| crystal | space group | case | functional | result |
|---|---|---|---|---|
| AgCo₂O₄ | R3̄m, #166 | - | r2SCAN+U | max. atomic moment 0.98 μ_B; spontaneous magnetization 0.00 T; energy change from FM to the most stable non-FM ordering -28 meV per magnetic atom |
| Li3MgFe4As4 | Pmm2 | - | r2SCAN | magnetization M 0.00 μB/atom |
| AuBO₂ | P2₁/c, #14 | non-spin-polarized | r2SCAN+rVV10 | calculated Eg^dir 1.36 eV |
| MgSc₂WTe₆ | P1, #1 | - | r2SCAN+rVV10 | D_calc 6.14 g/cm3; formation energy ΔEcp relative to the most competing phases 47 meV atom⁻¹; atomisation energy per atom 4.28 eV atom⁻¹; DOS at EF 0.14 per eV per atom |